holmium orthoaluminate (space group #62) by hybrid DFT (HSE06) (remark: 4f levels left out) -> theoretical least direct gap 7.67 eV
TiRu4AlSi2 (space group #123), (113) face by DFT (r2SCAN) -> work function 4.57 eV
Mg4CdTe5 (space group #87) by HSE06+D3 -> net magnetic moment 0.00 μB/atom
Zr2ON2 (space group #164), (01-11) face by DFT (r2SCAN) -> surface energy 0.98 J/m2
Rb3MnRh2Sn4O14 (space group #2) by DFT (r2SCAN) -> bulk modulus 67 GPa
Cs9Rb10In(N3)20 (space group P1) by r2SCAN+rVV10 -> shear modulus 8 GPa, Young's modulus 20 GPa
ZrIn (space group Cmcm) by DFT (PBEsol) -> net magnetic moment 0.00 μB/atom
CsPa6Te2 (space group #139) by r2SCAN+rVV10 -> volume 27.9 Å³/atom
AcRh2Si2 (space group #139), (001) face by DFT (r2SCAN) -> work function 2.11 eV
PaSnGe (space group Cmcm), (021) surface by DFT (r2SCAN) (remark: on (021), next to Pa and Sn) -> barrier to splitting gaseous H2 in r2SCAN 0 eV, barrier to splitting adsorbed H2 in r2SCAN 0.23 eV, transition-state energy for splitting H2 in r2SCAN 0.00 eV, energy of H2's fragments side by side in r2SCAN -0.38 eV
Bi4Te5S (space group Cm) by the study of doping limits (r2SCAN+rVV10, against HSE06's band edges) -> n-type doping limit below the conduction-band bottom 0.04 eV, p-type doping limit above the valence-band top -0.06 eV
SrLaAlGeO6 (space group #146) by hybrid DFT (HSE06) -> theoretical least direct gap 5.24 eV, theoretical band gap with spin-orbit coupling 5.23 eV
Pt2Ga3 (space group #164), (01-11) face by DFT (r2SCAN) -> work function 4.54 eV
ilmenite-type LiNbO3 (space group R-3) by hybrid DFT (HSE06) -> theoretical band gap 5.61 eV; vs experiment: LiNbO3 (R3c): optical gap 3.8 eV (optical absorption)
CrTi2O6 (space group #141) by DFT (r2SCAN) (remark: the magnetic order is undecided) -> net magnetic moment 0.22 μB/atom
Na2BeSiSe4 (space group #15) by DFT (r2SCAN) -> net magnetic moment 0.00 μB/atom
LiSr2CuAs2 (space group #59) by r2SCAN+rVV10 -> formation energy -1.07 eV/atom
LuInZr2N2 (space group #194) by DFT (r2SCAN) -> volume 16.0 Å³/atom
NiTc2O8 (space group #165) by r2SCAN+U -> density 3.67 g/cm³, energy above competing phases -107 meV/atom
LiNi4CrO6 (space group C2/m) by r2SCAN+U+rVV10 -> formation energy -1.61 eV/atom
Ca15Tc(O2)16 (space group #139) by DFT (r2SCAN) (remark: the magnetic order is undecided) -> largest atomic moment 3.63 μB, magnetisation 0.10 T, lead of parallel spins over the best other order -1 meV per magnetic atom
Sb4(AsN3)(N2)(N3)10 (space group #1), without spin polarization by r2SCAN+rVV10 -> density 2.87 g/cm³, cohesive energy 3.95 eV/atom
Ti2V2GaC3 (space group #194) by DFT (r2SCAN) -> density 5.72 g/cm³, energy above competing phases -11 meV/atom, cohesive energy 6.34 eV/atom, states at Fermi level 0.32 per eV per atom
Fe3V2O8(AsO4) (space group #63) by r2SCAN+U -> volume 11.8 Å³/atom